Computed values

crystal  case  theory  remark  result
pristine copper (111) substrate  intact adsorbed CF3, coverage 1.14 per nm²  r2SCAN on r2SCAN+rVV10 geometries  -  WF after adsorption 5.45 eV
reaction Sc(N(CH3)2)2* + H* → Sc(N(CH3)2)* + HN(CH3)2* on Al/Sc-terminated Al3Sc(111)  -  RPBE//rev-vdW-DF2  this method puts whole depositions too far uphill  reaction energy at infinite separation of the adsorbed species 0.45 eV